Simulation summary

crystal & space group & functional & mean shortest distance from P to any other atom [angstrom] & mean shortest distance from As to any other atom [angstrom] \\
\hline
Ca5As7P & Cm & DFT (r2SCAN) & 2.272 & 2.342 \\